Calculated properties

When HfTaO₄ in R3̄m, no. 166 is calculated with revPBE (remark: doubtful: it includes the strain energy of another functional's geometry), the formation energy is -2.62 eV/atom.
We ran BLYP on BaPbTi₂O₆ in Pmm2, no. 25 (remark: doubtful: it includes the strain energy of another functional's geometry) and found that its formation energy is -2.89 eV/atom.
We ran MACE-MPA-0 (machine-learned potential) on NaAlH₄ in I4̄m2, no. 119 and found that its formation energy is -0.14 eV/atom. Experimentally, NaAlH4 (I41/a) has a formation enthalpy of -27 kcal/mol (298 K, crystalline).
We ran PBEsol on FeMnNiPt in P4/mmm, no. 123 and found that its formation energy is -0.06 eV/atom.
When 4H-SiC in P63mc is calculated with PBE+D4, the formation energy is -0.33 eV/atom. Experiment gives SiC (P63mc) a formation enthalpy of -66.6 kJ/mol (4H).
We ran PET-OMAD-S (machine-learned potential) on Mg₂Sb in I4/mmm, no. 139 and found that its formation energy is -0.31 eV/atom.
We ran AM05 on TlCu2Br3 in Cmcm and found that its formation energy is -0.46 eV/atom.
When ScNbO₄ in P4̄m2, no. 115 is calculated with PBE, the formation energy is -2.96 eV/atom.
When Ni₇Ge₂Si₂ in P3m1, no. 156 is calculated with PET-OMat-S (machine-learned potential), the formation energy is -0.34 eV/atom.
When In₂GaB₂P₅ in R3m, no. 160 is calculated with PBEsol, the formation energy is 0.04 eV/atom.
We ran WC on Ca2TiPbO6 in Fm-3m and found that its formation energy is -2.47 eV/atom.
When HfSi₃C₂Ge₂ in Pmm2, no. 25 is calculated with r2SCAN (remark: doubtful: it includes the strain energy of another functional's geometry), the formation energy is 0.16 eV/atom.
We ran PBEsol on Ni₆TaGeSi in P6̄, no. 174 and found that its formation energy is -0.30 eV/atom.
We ran PET-MAD-S 1.6 (machine-learned potential) on GaInNSb in R3m, no. 160 (remark: doubtful: it includes the strain energy of another functional's geometry) and found that its formation energy is -0.14 eV/atom.
We ran r2SCAN on FeCoNi in P3m1, no. 156 (remark: doubtful: it includes the strain energy of another functional's geometry) and found that its formation energy is 0.03 eV/atom.
When Ge₂SbBiTe₅ in P3m1, no. 156 is calculated with PET-OMAD-S (machine-learned potential) (remark: doubtful: it includes the strain energy of another functional's geometry), the formation energy is -0.14 eV/atom.
We ran r2SCAN on Pb₂TiSnO₆ in P4/mmm, no. 123 (remark: doubtful: it includes the strain energy of another functional's geometry) and found that its formation energy is -2.10 eV/atom.
When AlB₇As₈ in Pmm2, no. 25 is calculated with r2SCAN+D3(BJ), the formation energy is 0.36 eV/atom.
When AgAlTe₂ in Pm, no. 6 is calculated with PBEsol, the formation energy is 0.01 eV/atom.
When TaMoS₄ in P3̄m1, no. 164 is calculated with PBE+D3(BJ), the formation energy is -1.07 eV/atom.
When Zr3Co3GeSi2 in P-62m is calculated with SevenNet-0 (machine-learned potential), the formation energy is -0.75 eV/atom.
When TiNbRu2 in P4/mmm is calculated with PBE, the formation energy is -0.46 eV/atom.
When GeSiCSn in Cm, no. 8 is calculated with PET-OMat-S (machine-learned potential), the formation energy is 0.39 eV/atom.
We ran PBE on Ca₂MgF₆ in Immm, no. 71 (remark: doubtful: it includes the strain energy of another functional's geometry) and found that its formation energy is -3.68 eV/atom.
We ran LDA on W2Re2S3Se5 in P3m1 (remark: doubtful: it includes the strain energy of another functional's geometry) and found that its formation energy is -0.50 eV/atom.
When SnSi₂Ge₃ in Cc, no. 9 is calculated with PBEsol, the formation energy is 0.04 eV/atom.
We ran LDA on ordered W₀.₅Mo₀.₅Se₂ in P6̄m2, no. 187 and found that its formation energy is -0.67 eV/atom.
We ran r2SCAN+rVV10 on ordered Ta₁.₆Nb₀.₄C in C2/m, no. 12 and found that its formation energy is -0.71 eV/atom.
When ordered Sc₀.₇₅Al₀.₂₅N in P2/c, no. 13 is calculated with MACE-MPA-0 (machine-learned potential), the formation energy is -1.71 eV/atom.
We ran MS2 on PbZrO₃ in Amm2, no. 38 (remark: doubtful: it includes the strain energy of another functional's geometry) and found that its formation energy is -2.62 eV/atom.
We ran PBEsol on ZnNiC₂O₆ in R3̄, no. 148 (remark: doubtful: it includes the strain energy of another functional's geometry) and found that its formation energy is -1.31 eV/atom.
When ScGa3N4 in P-6m2 is calculated with MACE-MPA-0 (machine-learned potential), the formation energy is -0.64 eV/atom.